Simulation summary

Crystal  Space group  Case  Functional  Remark  Result
Zr5Ti3N8  Cmm2, orthorhombic  -  r2SCAN+SOC  -  density of states within about 0.4 eV of the Fermi energy 0.378 states/eV per atom
MoReSn2S8  P1, triclinic  -  DFT (LDA)  -  density of states within about 0.4 eV of the Fermi energy 0.353 states/eV per atom
Cu2CdSnS2Se2  Fmm2  Te substituting for Se, 1 in 8  PET-OMat-S (machine-learned potential)  -  ΔE_sub 0.5 eV
Ba2RhNi  R3m, rhombohedral  (11-20) face, 4.2 Å thick film  DFT-PBEsol  -  density of states within about 0.2 eV of the Fermi energy 1.073 states/eV per atom; spin polarization ratio near the Fermi energy -42.88 %; largest local spin magnetic moment μ_spin 0.409 μ_B
ReFeP  Pnma, orthorhombic  (010) face, 5.6 Å thick film  PET-OMat-S (machine-learned potential)  -  surface energy per unit area 2.6 J m⁻²
PtB  P-3m1, trigonal  (10-10) face, 15.9 Å thick film  MS-B86bl  doubtful: it includes the strain energy of another functional's geometry  surface energy per unit area 1.6 J m⁻²
Mo2P3As  Cm, monoclinic  (010) face, 4.7 Å thick film  BEEF-vdW  -  calculated energy band gap 0.0 eV
LiInS2  Pna21, orthorhombic  (100) face, 6.9 Å thick film  DFT-HSE06  -  mean nearest-neighbour distance 2.356 Å; height difference between the highest and lowest nuclei in the film 4.899 Å; min. internuclear distance 2.298 Å